Calculated properties

bare Cu(111) surface, reaction C2H5* → C2H4 + H* at a full inhibitor layer of iodoethane (bound by EtI → C2H5* + I*; 2.7 per nm²), 1.48 nm² cell
functional: transition-state theory on r2SCAN+rVV10
remark: this method missed its lab check on layers' densities and losses
Arrhenius activation energy of the forward reaction (250 °C): 0.65 eV
log10 of the prefactor of the forward reaction in s⁻¹ (250 °C): 12.8
log10 of the rate constant of the forward reaction in s⁻¹ (250 °C): 6.5
log10 of the reverse rate constant in s⁻¹ (250 °C): 10.4
Arrhenius activation energy of desorption of the gaseous product (250 °C): 0.36 eV
log10 of the prefactor of desorption of the gaseous product in s⁻¹ (250 °C): 16.0

the reaction MoCp(NH)* → MoCpN* + H* on Mo/N-terminated β-Mo2N(001)
functional: r2SCAN+rVV10//rev-vdW-DF2
remark: the same calculation in rev-vdW-DF2 missed its lab check
activation barrier from the adsorbed reactant: 1.28 eV

Al_Ga + F near the interface of amorphous Al$_2$O$_3$ on amorphous InGaZnO$_4$, 2.2 Å into the amorphous InGaZnO4 from interface 1
functional: DFT-HSE06
remark: one site in one model
net spin moment (charge state -1): 0.00 μB

dissociation of SiH$_2$Cl into SiH$_2$ and Cl in the gas phase
functional: PBE0-D3(BJ)//ωB97X-D3(BJ)
remark: not checked against measurements
bond dissociation energy at 0 K: 3.88 eV

bare Mo(110) surface, reaction Mo(CO)6 → Mo(CO)5* + CO* at a full inhibitor layer of isopropanol (bound by iPrOH → C3H7O* + ½ H2; 3.9 per nm²), less one molecule per cell,, 1.54 nm² cell, gas at 10 Pa
functional: transition-state theory on rev-vdW-DF2//r2SCAN+rVV10
remark: not checked against measurements; from a constrained structure, not a true saddle; the inhibitors move aside, over an unknown barrier; with estimated vibrations
log10 of the net rate per site in s⁻¹, ignoring competing reactions (150 °C): 4.2
log10 of the net rate per site in s⁻¹, ignoring competing reactions (250 °C): 4.2
log10 of the net rate per site in s⁻¹, ignoring competing reactions (350 °C): 4.1

Si3Ge (P-4m2) with Sb on 3.12% of the Ge sites (3.8×10²⁰ cm⁻³), ordered alloy, periodic array of neutral dopants, at the undoped r2SCAN lattice, no spin-orbit coupling
functional: LAK on r2SCAN geometries
remark: the same calculation in HSE06 missed its lab check
optical effective mass (undoped host with as many electrons in rigid bands): 0.440 m_e
unscreened plasma energy (undoped host with as many electrons in rigid bands): 1.09 eV

hydroxylated monoclinic ZrO$_2$ ($\bar{1}$11) surface with a bridging OH density of 4.5 nm⁻², reaction C4H10O3P* + H2 → BuPO3H2 + H* at a full inhibitor layer of butylphosphonic acid (bound by BuPO3H2 + OH* → PC4H10O3* + H2O; 4.5 per nm²), 1.33 nm² cell
functional: ωB97M-V//r2SCAN+rVV10
remark: r2SCAN+rVV10 missed its lab check on layers' densities and losses; an unconfirmed saddle; the reference surface relaxed to a lower form; the saddle may be that of another motion
activation barrier (from the adsorbed state): 3.02 eV
transition-state energy (relative to the separated reactants): 2.94 eV

one Zn atom on free-standing monolayer 1H-WS2 with one W vacancy, where it lands
functional: r2SCAN+rVV10
Bader charge of Zn: 0.99 e
Hirshfeld moment of Zn: 0.00 μB
net spin moment: 0 μB
shortest Zn-S distance: 2.47 Å
shortest Zn-W distance: 3.21 Å

cleavage of CH$_2$NCH$_2$* into CH$_2$N* and CH$_2$* on PtSi(011) terminated by Si (axis convention b < a < c)
functional: harmonic transition-state theory on optB88-vdW//rev-vdW-DF2
remark: the same calculation in rev-vdW-DF2 missed its lab check on barriers
log10 of the forward rate constant in s⁻¹ (200 °C): 5.1
log10 of the forward rate constant in s⁻¹ (300 °C): 6.6
log10 of the forward rate constant in s⁻¹ (400 °C): 7.7
log10 of the backward rate constant in s⁻¹ (300 °C, per site at unit coverages): 5.1

β-Si$_3$N$_4$(0001) covered with NH$_2$ (6.0 nm⁻²) and NH (6.0 nm⁻²), cell's unreacted N-H bonds (19, held in place) around the step N-H* + SiMe3(NMe2) → N-SiMe2(NMe2)* + CH4, 1.5 nm² cell
functional: PBEsol Born charges
remark: not checked against measurements; rough, from few k-points
summed infrared intensity of their stretches (before the step, field normal to the surface): 227 km/mol

F in place of one Si atom 0.6 Å below the Si-terminated hexagonal MoSi2(10-11) surface, F relaxes off the site
functional: BEEF-vdW on rescaled rev-vdW-DF2 geometries
remark: the same calculation in rev-vdW-DF2 missed its lab check on pure metals; metastable, as a structure with a displaced host atom lies over 1 eV lower
substitution energy (F taken from gaseous HF minus ½ H2, Si returned to solid Si): 0.36 eV
segregation energy (from the like site 4.5 Å deep, negative if this site is favored): -3.11 eV

the Σ75 (7-51)[11-2] symmetric tilt grain boundary in fcc Ag
functional: RPBE
remark: the same calculation in r2SCAN missed its lab check; a lower structure may exist
grain boundary energy: 0.328 J/m²

GaMe3 adsorbed on Ge(100)-(2×1), with one H on each dimer atom, coverage 0.78 per nm², intact
functional: r2SCAN+rVV10
remark: at best metastable, as a reacted form is lower in r2SCAN+rVV10
shortest bond from adsorbate Ga to surface H: 2.05 Å
largest change in Ga-C bond length on adsorption: 0.012 Å

amorphous SiO$_2$ network, reaction Si-O + HF → Si-F + H-O of one molecule with one Si-O bond, at one 1.62 Å bond picked as typical, with the attacked Si bonded to 4 O, and the leaving O to 2 Si at an angle of 128° to the bond
functional: r2SCAN+rVV10
remark: this method missed its lab check on reaction energies; a learned potential made the glass
reaction energy (from the free gas and the empty glass, negative if favourable): 0.22 eV

melt-quenched amorphous InGaZnO$_4$ (quench rate 3 K/ps), Ga atom (bonded to 4 O; 2.86 Å from the defect) at an O vacancy (charge 0; the missing O was bonded to 1 Ga and 2 Zn; nearest metals Ga at 1.4 Å, Zn at 1.8 Å, Zn at 1.9 Å, Ga at 2.9 Å and Ga at 3.0 Å)
functional: DFT-r2SCAN
remark: such values missed their lab check; a learned potential made the glass
quadrupole coupling C_Q of ⁷¹Ga: -13.1 MHz
field-gradient asymmetry η: 0.51

Rh(111) with 1.0 F per nm² on its terrace, etch step *RhF2 + *F → RhF3(g) (the Rh is an adatom, and takes F from the terrace), 0.99 nm² cell
functional: r2SCAN+rVV10
remark: not checked against measurements; r2SCAN+rVV10's magnetism here may be an artefact
reaction energy (to the adsorbed products, before desorption): 0.37 eV
reaction energy (to the adsorbed product in its lowest form found): 0.15 eV